Computed values

At the PBEsol on rescaled r2SCAN geometries level, a freestanding [001]-oriented nanowire, 0.74 nm in diameter, of Cu₃Al [Pmmn, orthorhombic] (repeat unit Al₄Cu₁₂ (16 atoms), axes chosen so that a is shorter than b) (remark: not checked against measurements) shows an excess energy over the bulk crystal (0 K) of 0.799 eV/atom and an excess energy per nominal surface area (0 K) of 1.98 J/m².
At the DFT (r2SCAN) level, a free-standing 5.05 nm thick (110) film of RhAl [Pm-3m] (24 atomic layers) (remark: not checked against measurements) shows an excess energy over the bulk crystal (0 K) of 0.064 eV/atom and an excess energy per nominal surface area (0 K) of 1.96 J/m².
At the PBEsol on rescaled r2SCAN geometries level, a freestanding 3-nm-thick (101̄0)-oriented thin film of Pd₂Al₃ [P3̄m1, trigonal] (25 atomic layers, symmetric Al termination) (remark: not checked against measurements) shows an excess energy over the bulk crystal (0 K, surplus atoms referred to Al metal) of 0.098 eV/atom and an excess energy per nominal surface area (0 K, surplus atoms referred to Al metal) of 1.49 J/m².
At the PBEsol on rescaled r2SCAN geometries level, a freestanding [110]-oriented nanowire, 0.96 nm in diameter, of ruthenium monosilicide [Pm3̄m, cubic] (24 atoms per unit cell, composition Ru₁₂Si₁₂) (remark: not checked against measurements) shows an excess energy over the bulk crystal (0 K) of 0.808 eV/atom and an excess energy per nominal surface area (0 K) of 2.51 J/m².
According to DFT (r2SCAN), a free-standing 0.45 nm thick (100) film of OsAl [Pm-3m] (3 atomic layers, both faces Al-terminated) (remark: not checked against measurements; the relaxation wasn't fully converged; magnetic here, unlike the bulk, perhaps spuriously) has an excess energy over the bulk crystal (0 K, surplus atoms referred to Al metal) of 0.418 eV/atom and an excess energy per nominal surface area (0 K, surplus atoms referred to Al metal) of 1.12 J/m².
According to RPBE on rescaled r2SCAN geometries, a freestanding 1.13-nm-thick (101)-oriented thin film of ditungsten nitride [I4₁/amd, tetragonal] (thickness 18 atomic layers, W outermost on both faces, cuts 0.94 Å above the N/W layer beneath) (remark: not checked against measurements) has an excess energy over the bulk crystal (0 K) of 0.375 eV/atom and an excess energy per nominal surface area (0 K) of 2.76 J/m².
At the PBEsol on rescaled r2SCAN geometries level, a free-standing 1.88 nm thick (110) film of PtAl2 [Fm-3m] (9 atomic layers) (remark: not checked against measurements) shows an excess energy over the bulk crystal (0 K) of 0.173 eV/atom and an excess energy per nominal surface area (0 K) of 1.52 J/m².
According to PBEsol on rescaled r2SCAN geometries, a freestanding [111]-oriented nanowire, 1.92 nm in diameter, of nickel monoaluminide [Pm3̄m, cubic] (122 atoms per unit cell, composition Al₆₁Ni₆₁) (remark: not checked against measurements) has an excess energy over the bulk crystal (0 K) of 0.306 eV/atom and an excess energy per nominal surface area (0 K) of 2.00 J/m².
At the RPBE on rescaled r2SCAN geometries level, a free-standing 0.64 nm thick (110) film of Nb3Al [Pm-3n] (7 atomic layers, both faces Nb-terminated and cut 0.92 Å above the next Al layer) (remark: not checked against measurements) shows an excess energy over the bulk crystal (0 K, surplus atoms referred to Al metal) of 0.613 eV/atom and an excess energy per nominal surface area (0 K, surplus atoms referred to Al metal) of 1.77 J/m².
At the RPBE on rescaled r2SCAN geometries level, a free-standing 2.93 nm thick (010) film of TiSi2 [Cmcm] (21 atomic layers, both faces Si-terminated and cut 1.99 Å above the next Ti layer) (remark: not checked against measurements) shows an excess energy over the bulk crystal (0 K, surplus atoms referred to diamond Si) of 0.096 eV/atom and an excess energy per nominal surface area (0 K, surplus atoms referred to diamond Si) of 1.56 J/m².
According to PBEsol on rescaled r2SCAN geometries, a free-standing 0.23 nm thick (112) film of Al3Hf [I4/mmm] (D022 structure, 1 atomic layer) (remark: not checked against measurements; the relaxation wasn't fully converged) has an excess energy over the bulk crystal (0 K) of 1.583 eV/atom and an excess energy per nominal surface area (0 K) of 1.76 J/m².
At the DFT (r2SCAN) level, a freestanding [111]-oriented nanowire, 0.77 nm in diameter, of ScAl [Pm3̄m, cubic] (14 atoms per unit cell, composition Al₇Sc₇) (remark: not checked against measurements; partly reconstructed from the ideal cut; magnetic here, unlike the bulk, perhaps spuriously) shows an excess energy over the bulk crystal (0 K) of 0.945 eV/atom and an excess energy per nominal surface area (0 K) of 1.51 J/m².
According to DFT (r2SCAN), a freestanding [110]-oriented nanowire, 1.19 nm in diameter, of Al₂Sc [Fd3̄m, cubic] (33 atoms per unit cell, composition Al₂₂Sc₁₁) (remark: not checked against measurements; magnetic here, unlike the bulk, perhaps spuriously) has an excess energy over the bulk crystal (0 K) of 0.593 eV/atom and an excess energy per nominal surface area (0 K) of 1.57 J/m².
At the DFT (r2SCAN) level, a freestanding 1.37-nm-thick (112)-oriented thin film of titanium trialuminide [I4/mmm, tetragonal] (D0₂₂ structure, 6 atomic layers) (remark: not checked against measurements; magnetic here, unlike the bulk, perhaps spuriously) shows an excess energy over the bulk crystal (0 K) of 0.231 eV/atom and an excess energy per nominal surface area (0 K) of 1.62 J/m².
According to RPBE on rescaled r2SCAN geometries, a freestanding 1.24-nm-thick (101̄0)-oriented thin film of ditantalum nitride [P3̄m1, trigonal] (14-layer slab, Ta-terminated on both sides, outermost Ta–Ta interlayer spacing 0.89 Å before relaxation) (remark: not checked against measurements) has an excess energy over the bulk crystal (0 K, surplus atoms referred to Ta metal) of 0.335 eV/atom and an excess energy per nominal surface area (0 K, surplus atoms referred to Ta metal) of 2.45 J/m².
At the RPBE on rescaled r2SCAN geometries level, a free-standing 0.75 nm diameter [100] nanowire of Ru2Al3 [I4/mmm] (10 atoms per repeat, as Al6Ru4) (remark: not checked against measurements) shows an excess energy over the bulk crystal (0 K) of 0.915 eV/atom and an excess energy per nominal surface area (0 K) of 1.98 J/m².
According to DFT (r2SCAN), a freestanding [100]-oriented nanowire, 0.43 nm in diameter, of tantalum nitride [Fm3̄m, cubic] (6 atoms per unit cell, composition Ta₃N₃) (remark: not checked against measurements) has an excess energy over the bulk crystal (0 K) of 1.255 eV/atom and an excess energy per nominal surface area (0 K) of 2.03 J/m².
According to RPBE on rescaled r2SCAN geometries, a freestanding 2.96-nm-thick (101)-oriented thin film of diplatinum silicide [I4/mmm, tetragonal] (27-atomic-layer slab, Pt-terminated on both sides, unrelaxed spacing of 0.82 Å to the subsurface Si layer) (remark: not checked against measurements) has an excess energy over the bulk crystal (0 K) of 0.070 eV/atom and an excess energy per nominal surface area (0 K) of 1.05 J/m².
According to PBEsol on rescaled r2SCAN geometries, a free-standing 1.05 nm diameter [10-10] nanowire of Re [P63/mmc] (28 atoms per repeat) (remark: not checked against measurements) has an excess energy over the bulk crystal (0 K) of 1.304 eV/atom and an excess energy per nominal surface area (0 K) of 3.75 J/m².
At the DFT (r2SCAN) level, a free-standing 2.91 nm thick (110) film of OsSi [Pm-3m] (14 atomic layers) (remark: not checked against measurements) shows an excess energy over the bulk crystal (0 K) of 0.101 eV/atom and an excess energy per nominal surface area (0 K) of 1.86 J/m².
According to RPBE on rescaled r2SCAN geometries, a freestanding [110]-oriented nanowire, 0.63 nm in diameter, of Os₂Al₃ [I4/mmm, tetragonal] (10 atoms per unit cell, composition Al₆Os₄) (remark: not checked against measurements) has an excess energy over the bulk crystal (0 K) of 1.172 eV/atom and an excess energy per nominal surface area (0 K) of 2.11 J/m².
At the RPBE on rescaled r2SCAN geometries level, a freestanding 1.11-nm-thick (110)-oriented thin film of tantalum carbide [Fm3̄m, cubic] (7-atomic-layer-thick film) (remark: not checked against measurements) shows an excess energy over the bulk crystal (0 K) of 0.380 eV/atom and an excess energy per nominal surface area (0 K) of 2.98 J/m².
According to RPBE on rescaled r2SCAN geometries, a freestanding 0.44-nm-thick (101)-oriented thin film of zirconium trialuminide [I4/mmm, tetragonal] (D0_23 structure, 9-layer slab, both surfaces Al-terminated, cut plane 0.49 Å above the next Al layer) (remark: not checked against measurements; the relaxation wasn't fully converged) has an excess energy over the bulk crystal (0 K, surplus atoms referred to Al metal) of 0.783 eV/atom and an excess energy per nominal surface area (0 K, surplus atoms referred to Al metal) of 1.56 J/m².
According to PBEsol on rescaled r2SCAN geometries, a freestanding 0.74-nm-thick (101̄1)-oriented thin film of vanadium disilicide [P6₂22, hexagonal] (16-layer slab, Si-terminated on both sides, outermost Si–Si interlayer spacing 0.60 Å before relaxation) (remark: not checked against measurements) has an excess energy over the bulk crystal (0 K, surplus atoms referred to diamond Si) of 0.476 eV/atom and an excess energy per nominal surface area (0 K, surplus atoms referred to diamond Si) of 2.27 J/m².